Ru2PAs (space group Pmn21) by WC → average DOS within approximately ±0.2 eV of the Fermi level 0.588 states/eV per atom
CaMnCoP2 (space group I-4m2, tetragonal), (100) surface plane, 7.6 Å thin film by PW91 (remark: doubtful) → average DOS within approximately ±0.2 eV of the Fermi level 0.751 states/eV per atom